When Ru$_{2}$Nb$_{3}$Ta in #65 is calculated with r2SCAN, the partial DOS of Ta 5d states at E$_{F}$ per eV and Ta atom is 0.38, the partial DOS of Nb 4d states at E$_{F}$ per eV and Nb atom is 0.41 and the partial DOS of Ru 4d states at E$_{F}$ per eV and Ru atom is 0.37.

When NdOs4P12 in Im-3 is calculated with r2SCAN, the partial DOS of Nd 5d states at E$_{F}$ per eV and Nd atom is 0.084, the partial DOS of Os 5d states at E$_{F}$ per eV and Os atom is 0.32 and the partial DOS of P 3p states at E$_{F}$ per eV and P atom is 0.24.

We ran r2SCAN on In$_{8}$AgPt$_{6}$ in #148 and found that its partial DOS of Pt 5d states at E$_{F}$ per eV and Pt atom is 0.20, its partial DOS of Ag 4d states at E$_{F}$ per eV and Ag atom is 0.075, its partial DOS of In 5s states at E$_{F}$ per eV and In atom is 0.062 and its partial DOS of In 5p states at E$_{F}$ per eV and In atom is 0.27.

When Zr$_{2}$Sr$_{2}$Sb$_{2}$OF$_{2}$ in #139 is calculated with r2SCAN, the partial DOS of Sr 4d states at E$_{F}$ per eV and Sr atom is 0.023, the partial DOS of Zr 4d states at E$_{F}$ per eV and Zr atom is 0.39, the partial DOS of Sb 5s states at E$_{F}$ per eV and Sb atom is 0.001, the partial DOS of Sb 5p states at E$_{F}$ per eV and Sb atom is 0.065, the partial DOS of O 2p states at E$_{F}$ per eV and O atom is 0.028 and the partial DOS of F 2p states at E$_{F}$ per eV and F atom is 0.003.